Computed values

Task: estimate the DD-PBE0 on HSE06 geometries result for B on N's site next to a vacancy of N in h-BN in P63/mmc (at the measured lattice, charge 0, spin 1/2, about Cs symmetry, nucleus: B with 1 N at 1.49 Å and 1 B at 1.63 Å, 1.63 Å from the atom with the most spin) (remark: the sign means little, as η is near 1).
Answer: nuclear quadrupole coupling constant of ¹¹B 3.51 MHz